DFT results

formula & case & functional & remark & result \\
\hline
NH$_2$/NH-terminated β-Si$_3$N$_4$(0001) (6.0 NH$_2$ nm⁻², 6.0 NH nm⁻²) & band of the symmetric N-H stretch of weakly hydrogen-bonded NH2 bonded to Si (2 modes per cell) at the reacting site before the step N-H* + SiH3(NiPr2) → N-SiH3* + HNiPr2, supercell cross-section 1.5 nm² & rev-vdW-DF2 & not checked against measurements & IR intensity per cell with the field normal to the surface 0.1 km/mol \\
low-cristobalite SiO$_2$(101) (single-silanol coverage: 4.9 nm⁻²) & band of the C-C stretch of CH bonded to two C and Hf (the higher in wavenumber of 2 such; 2 modes per cell) at the reacting site before the step O-Hf(C5H5)(NMe2)2* → O-HfH(C5H5)(NMe2)* + MeN=CH2 (earlier: HfCp(NMe2)3 binds at O-H and loses NMe2 as HNMe2), supercell cross-section 1.6 nm² & r2SCAN+rVV10 & not checked against measurements & IR intensity per cell with the field normal to the surface 0.1 km/mol \\
clean Si(001)-2×1 & band of the rock of SiH3 bonded to Si (2 modes per cell) at the reacting site after the step Si2H6(g) → Si2H5* + H* (at neighbouring atoms of two dimers in one row (bare Si and bare Ge)), 2.4 nm² cell & PBEsol & not checked against measurements; the product may have lower forms & IR intensity per cell with the field normal to the surface 2.8 km/mol \\
Ge(100)-2×1 saturated with one OH and one H per dimer (OH groups aligned on one side of the row) & band of the Hf-Cl stretch of Cl bonded to Hf (the lower in wavenumber of 2 such; one mode per cell) at the reacting site after the step O-H* + HfCl4 → O-HfCl3* + HCl, supercell cross-section 1.3 nm² & PBEsol & not checked against measurements; the product may have lower forms; rough, from few k-points & absolute IR intensity A per cell (E ∥ surface, both directions summed) 110 km/mol \\
(10-10) face of AlN whose topmost Al atoms each carry one NH$_2$ and whose topmost N atoms each carry one H & band of the bend of NH bonded to three Al (the lower in wavenumber of 2 such; 2 modes per cell) at the reacting site before the step N-H* + HfCl4 → N-HfCl3* + HCl, supercell cross-section 0.9 nm² & HSE06-D3(BJ) & not checked against measurements & IR intensity per cell with the field normal to the surface 1.8 km/mol \\